Crystal, Space group, Case, Functional, Remark, Result
trigonal ScMo3, "P3m1, No. 156", (11-21) surface plane, DFT (r2SCAN), -, E_surf 2.46 J/m2
orthorhombic Rb2AgVSe4, "Fddd, No. 70", -, DD-r2SCANH with spin-orbit coupling, -, E_g^dir − E_g (DD-r2SCANH) 0.15 eV
KLiO, P4/nmm, (001) surface, band alignment in G0W0 (on r2SCAN's bands), -, ionisation energy of the most stable surface (G₀W₀) 3.09 eV; EA (G0W0) -3.01 eV
BeSi4O9, C2, -, hybrid DFT (HSE06), -, mean atomic volume 12.2 Å^3/atom
tetragonal Ni2GaSi2, "I4/mmm, No. 139", "(101) surface plane, non-spin-polarized", DFT (r2SCAN), perhaps lowered by a distortion, E_surf 0.50 J/m2
trigonal Ni3Pt8Cu, "P-3m1, No. 164", -, DFT (r2SCAN), -, ΔE vs. competing phases 4 meV/atom; D(E_F) 0.49 per eV per atom
tetragonal Cu2GaO4, "I41/amd, No. 141", -, DFT (r2SCAN), -, B_0 197 GPa
monoclinic Sr2Pt(OH)2S2, "P21/c, No. 14", -, DFT (r2SCAN), -, magnetic moment per atom 0.00 Bohr magnetons per atom
orthorhombic Mn7Ni2Ga7, "Pmm2, No. 25", -, DFT (r2SCAN), -, formation enthalpy -0.24 eV/atom
Cd2CoMnSi2O10, P-1, -, DFT (r2SCAN), -, B_0 150 GPa
monoclinic ordered In0.875Al0.125S, "Pm, No. 6", -, r2SCAN+rVV10, -, formation enthalpy -0.74 eV/atom
triclinic InSi18As6, "P1, No. 1", -, DFT (r2SCAN), -, elongation ratio of the Wulff shape 1.06; ECS flatness 1.1; area fraction of the dominant facet family in the Wulff shape 16 %; weighted surface energy of the Wulff shape 0.96 J/m2; energy of formation for a particle 5 nanometres in size 0.168 eV/atom; Wadell sphericity of the Wulff polyhedron 0.94
monoclinic Ca4AlTaO8, "P21/c, No. 14", point defect Cu_{i}, "the study of a defect (r2SCAN, against HSE06's band edges)", -, "formation energy of the defect with the Fermi level at mid-gap, under growth conditions that favour it 2.51 eV; copper interstitial defect formation energy relative to the pure element, with the Fermi level at midgap 2.51 eV"
triclinic Zn3Ta4O13, "P-1, No. 2", -, DFT (r2SCAN), -, magnetic moment per atom 0.00 Bohr magnetons per atom
Cu6HfWTe4Se4, F-43m, -, DFT (r2SCAN), -, shear modulus G 23 GPa; modulus of elasticity 58 GPa
monoclinic Be3TeSe2, "Cc, No. 9", -, hybrid DFT (HSE06), -, calculated bandgap energy 3.00 eV
cubic Cs2CaMgF6, "Pm-3m, No. 221", (210) surface plane, r2SCAN+rVV10, -, E_surf 0.74 J/m2
orthorhombic LaBiO3, "Pnma, No. 62", (100) surface plane, DFT (r2SCAN), -, E_surf 0.32 J/m2
tetragonal Mg5In4Ga4Se17, "I-4, No. 82", -, r2SCAN+rVV10, -, "calculated smallest direct band-gap energy E_g,dir 1.96 eV"
trigonal CaMgBiI, "P-3m1, No. 164", -, r2SCAN+rVV10, -, formation enthalpy -1.12 eV/atom
NaLaNi4In4, P2/m, -, DFT (PBEsol), -, formation enthalpy -0.20 eV/atom
monoclinic Li4MgZr3N6, "Cm, No. 8", -, hybrid DFT (HSE06), -, calculated bandgap energy 2.89 eV
trigonal SrBeSbH, "P3m1, No. 156", -, DFT (r2SCAN), -, "calculated smallest direct band-gap energy E_g,dir 2.43 eV"
trigonal Ti21Mo7N30, "P-31m, No. 162", -, DFT (r2SCAN), -, crystal density 6.15 g/cm³; ΔE vs. competing phases 61 meV/atom; cohesive energy 6.37 eV/atom; D(E_F) 0.43 per eV per atom